First-principles data

Formula; Symmetry; System; Method; Result
Tb4Ga13; P4/mmm; -; DFT (r2SCAN); formation energy per atom -0.5 eV/atom
B1 YTe; -; -; DFT (r2SCAN); "theoretical density 6.14 g cm⁻³; E_compound − E_competing phases 36 meV per atom; cohesive energy per atom 4.72 eV/atom; density of states at the Fermi energy 0.57 per eV per atom"
Sn3Ir4LaSb9; R3, no. 146; -; r²SCAN+rVV10; "theoretical density 9.65 g cm⁻³; cohesive energy per atom 4.64 eV/atom"
Al3Fe5MnW2Ti; I-4m2, no. 119; -; hybrid DFT (HSE06); "computed Eg^dir 1.12 eV; computed Eg^SOC 0.78 eV"
Sc2TiC2; P-3m1; (10-14) surface; DFT (r2SCAN); work function Φ 3.6 eV
HfC2N4; C2/c, no. 15; -; DFT (r2SCAN); volume per atom 16 Å3/atom
In3Y6O2; I4/mmm, no. 139; -; DFT (r2SCAN); formation energy per atom -1.5 eV/atom
CuCrO4; P-1; -; r²SCAN+U+rVV10; theoretical density 3.52 g cm⁻³